First-principles data

LDA run on Ca3MgSe4 (Pm-3m) finished: reciprocal of the direction-averaged inverse hole effective mass = 0.317 m0, modulus of rigidity (Hill average) = 37.06 GPa, isotropic Young's modulus in the Voigt–Reuss–Hill (VRH) scheme = 91.45 GPa, highest zone-center phonon frequency of the computed cell = 229.2 1/cm, mixing enthalpy with respect to Fm-3m MgSe and Fm-3m CaSe = 33.76 meV per atom, ν_H = 0.234
r2SCAN run on ordered Al0.75In0.25N (P-43m) finished: modulus of rigidity (Hill average) = 104.9 GPa, isotropic Young's modulus in the Voigt–Reuss–Hill (VRH) scheme = 265.9 GPa, mixing enthalpy with respect to F-43m InN and F-43m AlN = 59.26 meV per atom, ν_H = 0.267, empirically estimated Vickers hardness = 15.84 GPa, longitudinal wave velocity of the polycrystalline aggregate = 8.551 km/s
SevenNet-0 (machine-learned potential) run on quaternary Heusler VFeCoAl(110) surface, 6.0-Å-thick slab finished: surface energy = 2.0 J m⁻²
PBEsol run on MgZn2O3 (P31m), neutral Mg-on-Zn antisite (site 2 of 2), 36-atom cell finished: mean radial displacement of the defect's first coordination shell (positive outward) = -0.011 Å, maximum host-atom displacement = 0.029 Å